formula	symmetry	system	measured	theory	enthalpy of formation [eV atom⁻¹]
Fe2Ti4N3 (iron titanium nitride)	P4/mmm	-	-	DFT-PBEsol	-1.4
zinc blende cobaltous oxide	F-43m	-	CoO (Fm-3m): formation enthalpy = -240.6 kJ/mol, or -1.2467 eV/atom (298 K)	r2SCAN+U	-1.2
RbBaNiIrO6	R-3m	-	-	r2SCAN+U	-1.6
CoNb2N3 (cobalt niobium nitride)	P6_3/mcm	-	-	DFT (r2SCAN)	-0.9
KCrTeSe	F-43m	-	-	r2SCAN+rVV10	-0.9
CoInTeO5	P2_1/m	-	-	r2SCAN+U+rVV10	-1.2
Cu2NiO3	Pmmn	-	-	r2SCAN+U+rVV10	-0.9
β-calcium digermanide	-	-	-	DFT (r2SCAN)	-0.6
Y3CuO5 (yttrium copper oxide)	P2_1/m	-	-	DFT (r2SCAN)	-3.2
ScIn5O4 (scandium indium oxide)	R-3m	-	-	DFT (r2SCAN)	-1.7
Ti5W3In2	Pmmm	-	-	DFT (r2SCAN)	-0.1
Ni3CuGe3Si	Pm	-	-	DFT-PBEsol	-0.3
Tm4ScOsTe4	Cm	-	-	r2SCAN+rVV10	-1.2
Li5AsO	C2/m	-	-	r2SCAN+rVV10	-1.3
FeCo3Rh4Si4 (iron cobalt rhodium silicide)	Pm	-	-	DFT (r2SCAN)	-0.5
MgV3Si2O8	R-3m	-	-	r2SCAN+U	-2.7
InGaV2O6	P-3m1	-	-	r2SCAN+U	-2.2
Fe2(P2O7)Cl2	P-3	-	-	DFT (r2SCAN)	-1.9
Zn3MnO4 (zinc manganese oxide)	P3m1	-	-	r2SCAN+U	-1.8
ErNi2ScO5 (erbium nickel scandium oxide)	P2_1/c	-	-	r2SCAN+U	-2.7
W2RuSi3	P21	-	-	DFT (r2SCAN)	-0.3
Ta2ReMn intermetallic	Fm-3m	-	-	DFT (r2SCAN)	-0.3
SrNd2ZnO5 (strontium neodymium zinc oxide)	Pna2_1	NSP calculation	-	DFT (r2SCAN)	-3.0
Bi2VO4 (bismuth vanadium oxide)	C2/c	-	-	r2SCAN+U+rVV10	-1.7